Simulation summary

Td-WTe2 / LAK / spin moment of W: 0.00 μB
tungsten chloride (WCl4) (space group C2/m, no. 12) / vdW-DF2 / spin moment of W: 0.00 μB
W18O49 (space group P2/m) / DFT-PBE / spin moment of W: 0.00 μB
monoclinic WO2 / LAK / spin moment of W: 0.23 μB